First-principles data

Task: estimate the PBEsol on r²SCAN geometries result for an extra germanium atom in fluorosilicate glass (SiOF) with F content of 7% (charge +1, mean over cells) (remark: not checked against measurements; the glass is a bond-switching model).
Answer: barrier to diffuse 10 Å from its lowest-energy site 0.63 eV

Task: estimate the r²SCAN+rVV10 on r²SCAN geometries result for an extra Al atom in porous organosilicate dielectric (SiCOH) with 2 CH3 : 3 Si (charge 0, mean over cells) (remark: not checked against measurements; the glass is a bond-switching model; a lower path may be missing).
Answer: barrier to diffuse 10 Å from its lowest-energy site 2.45 eV

Task: estimate the r²SCAN+rVV10 on r²SCAN geometries result for interstitial Zn in amorphous MgAl2O4 (charge +2, mean over cells) (remark: not checked against measurements; a learned potential made the glass; a lower path may be missing).
Answer: barrier to diffuse 10 Å from its lowest-energy site 2.01 eV

Task: estimate the DD-PBE0 on r²SCAN geometries result for an extra Al atom in amorphous SiO2 of low density (charge +1, mean over cells) (remark: not checked against measurements; the glass is a bond-switching model; an electronic state is unsure).
Answer: barrier to diffuse 10 Å from its lowest-energy site 2.61 eV

Task: estimate the r²SCAN result for interstitial Mg in amorphous AlN (charge +2, mean over cells) (remark: not checked against measurements; a learned potential made the glass).
Answer: barrier to diffuse 10 Å from its lowest-energy site 2.79 eV

Task: estimate the HSE06 on r²SCAN geometries result for an extra Mg atom in fluorosilicate glass (SiOF) with 7% F (charge +2, mean over cells) (remark: not checked against measurements; the glass is a bond-switching model).
Answer: barrier to diffuse 10 Å from its lowest-energy site 1.25 eV

Q: What does HSE06 on r²SCAN geometries give for an extra Bi atom in OSG (SiCOH) with a methyl group on every Si (charge 0, mean over cells) (remark: not checked against measurements; the glass is a bond-switching model)?
A: The barrier to diffuse 10 Å from its lowest-energy site is 1.56 eV.

Q: What does HSE06 on r²SCAN geometries give for interstitial Li in amorphous MgAl2O4 (charge +1, mean over cells) (remark: not checked against measurements; a learned potential made the glass)?
A: The barrier to diffuse 10 Å from its lowest-energy site is 1.61 eV.

Q: What does PBEsol on r²SCAN geometries give for an extra In atom in fluorosilicate glass (SiOF) with 7% F (charge +1, mean over cells) (remark: not checked against measurements; the glass is a bond-switching model)?
A: The barrier to diffuse 10 Å from its lowest-energy site is 0.94 eV.

Task: estimate the r²SCAN+rVV10 on r²SCAN geometries result for interstitial K in amorphous La2O3 (charge +1, mean over cells) (remark: not checked against measurements; a learned potential made the glass; a lower path may be missing; a saddle is unconfirmed).
Answer: barrier to diffuse 10 Å from its lowest-energy site 3.07 eV

Task: estimate the HSE06 on r²SCAN geometries result for interstitial Na in amorphous MgAl2O4 (charge +1, mean over cells) (remark: not checked against measurements; a learned potential made the glass).
Answer: barrier to diffuse 10 Å from its lowest-energy site 2.39 eV

Task: estimate the r²SCAN+rVV10 on r²SCAN geometries result for interstitial Na in amorphous MgSiO3 (charge +1, mean over cells) (remark: not checked against measurements; a learned potential made the glass).
Answer: barrier to diffuse 10 Å from its lowest-energy site 2.25 eV